According to PW91, a (11-20) film of MgAl2 (about 7 Å thick ({110} on the underlying cubic axes)) has an electron work function of 3.62 eV.
According to DFT (PBEsol), a (10-10)-oriented wurtzite ZnS surface (6.6 Å thick film) has a CBM depth below vacuum of 3.59 eV. Experimentally, ZnS (phase not stated) has an electron affinity of 3.9 eV (300 K).
According to MACE-MPA-0 (machine-learned potential), the neutral H_i defect in SnSi3O8 (Cmmm) (pure-element reservoirs, 24-atom supercell) has an E_f of 0.66 eV.
According to r2SCAN meta-GGA, the Al_Zn defect (next to 1 S and 3 Se) in Zn2SSe (P6_3mc) (sublattice concentration 1/16) has a substitutional energy of 1.30 eV.
At the DFT (PBE) level, a (11-20)-oriented WMo6 surface (R-3) (5.9 Å thick film) (remark: doubtful: it includes the strain energy of another functional's geometry) shows a surface formation energy of 3.22 J/m^2.
According to HSE06 hybrid DFT, the N_Se defect in CrNiSe2 (P-3m1) (sublattice concentration 1/18) has a total magnetization of the cell of 17 μB and a highest spin magnetic moment among all atomic sites of 3.114 μB.
At the r2SCAN meta-GGA level, a (11-20)-oriented MgZn3O4 surface (P3m1) (4.9 Å thick film) (remark: doubtful: it includes the strain energy of another functional's geometry) shows a surface formation energy of 1.30 J/m^2.
According to PBE+D3(BJ), MgSiO3 (Ibam) (remark: doubtful: it includes the strain energy of another functional's geometry) has an enthalpy of formation of -2.67 eV per atom. Measurements on MgSiO3 (enstatite, Pbca) find a formation enthalpy of -1550 kJ/mol (298 K).
At the DFT (PBEsol) level, Al2NP (R-3m) shows an elastic stiffness constant C13 of 104.7 GPa, an elastic stiffness constant C33 of 319.4 GPa, an elastic stiffness constant C44 of 77.54 GPa, a ν_VRH of 0.336, a polycrystalline longitudinal sound velocity of 8.033 km/s and a vt (polycrystal) of 3.989 km/s.
According to PBE+D3, a (101)-oriented CdIn2Se4 surface (I-42m) (15.5 Å thick film) has an ionisation energy of 5.68 eV.
According to r2SCAN meta-GGA, a (110)-oriented L10 PdPt surface (13.6 Å thick film) has a surface formation energy of 1.89 J/m^2.
At the HSE06+D3(BJ) level, the neutral V_Bi defect in K2Hg2BiSb (P-6m2) (24-atom simulation cell) (remark: doubtful) shows a total magnetization of the cell of 0.500 μB and a highest spin magnetic moment among all atomic sites of 0.061 μB.